Sc5SbSe4 (C2/m, No. 12) was studied in r2SCAN, where its electronic DOS in a window of about ±0.4 eV centered on the Fermi energy equals 0.569 states/eV per atom.
An Au atom occupying an Ir lattice site (Au_Ir) (next to 4 Ir, 6 Ta and 2 W) in Ir4WTa3 (Pmmm, No. 47) (1 in 16) was studied in LDA, where its electronic DOS in a window of about ±0.4 eV centered on the Fermi energy equals 0.637 states/eV per atom.
A Co atom occupying a Rh lattice site (Co_Rh) in RhSr3N3 (P6_3/m, No. 176) (1 in 4) was studied in HSE12s (remark: doubtful: the cell isn't fully relaxed), where its electronic DOS in a window of about ±0.4 eV centered on the Fermi energy equals 0.088 states/eV per atom, its spin polarization near the Fermi level equals -3.84 %, its net magnetic moment of the simulation cell (spin only) equals 4 μB and its largest on-site spin moment equals 2.756 μB.
Within HSEsol, a neutral missing Pd atom (v_Pd) in GaZn2Pd4Mg (P4/mmm, No. 123) (32-atom cell) is found to have an electronic DOS in a window of about ±0.4 eV centered on the Fermi energy of 0.267 states/eV per atom.
A neutral Mo-on-W antisite (Mo_W) (site 2 of 2) in Al12MoW2Ti (Pmm2, No. 25) (32-atom cell) was studied in r²SCAN+SOC, where its electronic DOS in a window of about ±0.4 eV centered on the Fermi energy equals 0.360 states/eV per atom.
Within r2SCAN, a neutral Ti-on-vanadium antisite (Ti_V) in Al2VTi (I4/mmm, No. 139) (36-atom cell) is found to have an electronic DOS in a window of about ±0.4 eV centered on the Fermi energy of 0.640 states/eV per atom.
Within mTASK, ZrTiAs2Te2 (Imm2) is found to have an electronic DOS in a window of about ±0.4 eV centered on the Fermi energy of 0.185 states/eV per atom.
Al substituting for Si (next to 10 Ni) in CoNi7Si2Ge2 (Pm) (1 in 4) was studied in r²SCAN+rVV10, where its electronic DOS in a window of about ±0.4 eV centered on the Fermi energy equals 0.462 states/eV per atom.
Within OFR2, neutral interstitial Si (Si_i) in LaSrSi3 (Cmcm, No. 63) (30-atom cell) is found to have an electronic DOS in a window of about ±0.4 eV centered on the Fermi energy of 0.511 states/eV per atom.
A neutral missing C atom (v_C) in Ti4C2AsSe (P-6m2, No. 187) (32-atom cell) was studied in LDA, where its electronic DOS in a window of about ±0.4 eV centered on the Fermi energy equals 0.510 states/eV per atom.
A Co atom occupying a Ni lattice site (Co_Ni) (11-fold site) in NiV (Pnma, No. 62) (1 in 16) was studied in PBEsol, where its electronic DOS in a window of about ±0.4 eV centered on the Fermi energy equals 1.024 states/eV per atom.
Within HISS, a neutral Pd-on-V antisite (site 2 of 7) in V13Pd3 (Amm2) (32-atom cell) is found to have an electronic DOS in a window of about ±0.4 eV centered on the Fermi energy of 0.633 states/eV per atom.
Within HISS, a neutral Fe-on-Ge antisite (Fe_Ge) in Fe2La2GeSi (P4mm, No. 99) (24-atom cell) (remark: doubtful: the cells may be in different spin or electronic states, so their differences needn't come from the stated change) is found to have an electronic DOS in a window of about ±0.4 eV centered on the Fermi energy of 0.341 states/eV per atom and a net magnetic moment of the simulation cell (spin only) of 23.88 μB.
MgAu2Sn (P4/mmm) was studied in HISS, where its electronic DOS in a window of about ±0.4 eV centered on the Fermi energy equals 0.267 states/eV per atom.
Within AM05, a neutral Al-on-Sc antisite (Al_Sc) in Al4Co2Sc3 (P-6, No. 174) (27-atom cell) is found to have an electronic DOS in a window of about ±0.4 eV centered on the Fermi energy of 0.599 states/eV per atom, a spin polarization near the Fermi level of -6.50 %, a net magnetic moment of the simulation cell (spin only) of 1.178 μB and a largest on-site spin moment of 0.398 μB.
Neutral interstitial He (He_i) in ZrSc4O (P-1, No. 2) (36-atom cell) was studied in PBEsol, where its electronic DOS in a window of about ±0.4 eV centered on the Fermi energy equals 1.098 states/eV per atom.
Ru4Mn2ScHf5 (I4/mmm, No. 139) was studied in r2SCAN, where its electronic DOS in a window of about ±0.4 eV centered on the Fermi energy equals 0.552 states/eV per atom, its spin polarization near the Fermi level equals -53.14 % and its largest on-site spin moment equals 1.160 μB.
Within r2SCAN, a B atom occupying a P lattice site (B_P) (site 1 of 3) in NbTa5As3P3 (P3m1, No. 156) (1 in 9) is found to have an electronic DOS in a window of about ±0.4 eV centered on the Fermi energy of 0.345 states/eV per atom.
A C atom occupying an O lattice site (C_O) (site 3 of 3) in Nb4Ba3KO12 (P4/mmm, No. 123) (1 in 24) was studied in PBEsol, where its electronic DOS in a window of about ±0.4 eV centered on the Fermi energy equals 0.182 states/eV per atom.
Within OFR2, IrYGe (Pnma, No. 62) is found to have an electronic DOS in a window of about ±0.4 eV centered on the Fermi energy of 0.409 states/eV per atom.
Within PBEsol, a neutral Ru vacancy (site 1 of 3) in WMoRu5Co (Amm2) (32-atom cell) is found to have an electronic DOS in a window of about ±0.4 eV centered on the Fermi energy of 0.962 states/eV per atom.
Within r²SCAN+SOC, a neutral W-on-Ge antisite (W_Ge) (next to 9 Mo and 1 W) in Mo9WGe6 (C2, No. 5) (32-atom cell) is found to have an electronic DOS in a window of about ±0.4 eV centered on the Fermi energy of 0.628 states/eV per atom.
Te substituting for S in Cu3AlS4 (I-42m) (1 in 16) was studied in r²SCAN+D3(BJ)+SOC, where its electronic DOS in a window of about ±0.4 eV centered on the Fermi energy equals 0.604 states/eV per atom.
Within r2SCAN, neutral interstitial H (H_i) in Ag6Y2Ca (P6/mmm, No. 191) (27-atom cell) is found to have an electronic DOS in a window of about ±0.4 eV centered on the Fermi energy of 0.529 states/eV per atom.